Calculated properties

omega-phase titanium; GFN1-xTB (tight binding); energy relative to bcc 13.98 meV/atom
Na in Fm-3m; EAM (force field); energy relative to bcc -3.23 meV/atom
hexagonal close-packed copper; DFT-PBE (remark: doubtful: it includes the strain energy of another functional's geometry); energy relative to bcc -31.06 meV/atom
cubic iron in Im-3m, No. 229, started as Fmmm; DFT-PBE (remark: doubtful: it includes the strain energy of another functional's geometry); energy relative to bcc -3.22 meV/atom
fcc indium; PET-OMat-S (machine-learned potential); energy relative to bcc -11.21 meV/atom
hcp zirconium; PET-MAD-S 1.6 (machine-learned potential); energy relative to bcc -103.3 meV/atom
cubic tantalum metal in Fm-3m, No. 225; AM05 (remark: doubtful: it includes the strain energy of another functional's geometry); energy relative to bcc 268.7 meV/atom
Be in P63/mmc; PET-OMat-S (machine-learned potential); energy relative to bcc -85.70 meV/atom
cubic niobium metal in Fm-3m, No. 225; GFN1-xTB (tight binding); energy relative to bcc 157.0 meV/atom
fcc cesium; PET-OMat-S (machine-learned potential); energy relative to bcc -6.97 meV/atom